Calculated properties

Calculations on the (010) facet of MgBeO2 [Pna2_1, orthorhombic] (outermost layer O, subsurface MgBe, from the bulk band edges) with hybrid DFT (HSE06) yield a VBM depth below vacuum of 7.09 eV.
Calculations on Ca on Hf's site next to a vacancy of O in monoclinic HfO2 [P21/c] with DFT (r2SCAN) yield a minimum energy found with respect to the nearest pair for charge 0 and defect–defect distance 4.87 Å of 0.96 eV and a minimum energy found with respect to the nearest pair for charge 0 and defect–defect distance 4.98 Å of 0.97 eV.
With r2SCAN+U, we obtain for the (001) surface of SrCo2(AsO4)2 [P-1] (ending in Sr over 2 O) a surface energy of 0.74 J/m².
With DFT (r2SCAN), we obtain for the (102) surface of EuIrAl4Si2 [P4/mmm] (ending in Al over Si) a surface energy of 1.09 J/m².
Calculations on the (100) facet of Ho6Co2Al [Immm, orthorhombic] (outermost layer Ho, subsurface Ho and Ho2Co2Al) with DFT (r2SCAN) yield a direction-averaged surface stress (tensile positive) of 0.0 N/m.
With r2SCAN+rVV10, we obtain for the (001) facet of suredaite (PbSnS3) (outermost layer S, subsurface Pb) a surface energy of 0.31 J/m².
With DFT (r2SCAN), we obtain for the (001) surface of SrGe2B2O8 [Pnma] (ending in SrO3 over 2 B) a surface energy of 0.80 J/m².
Calculations on a chemically disordered alloy of PtSe0.486S1.514 [P-3m1, trigonal] with hybrid DFT (HSE06) yield a calculated band-gap energy of 0.94 eV.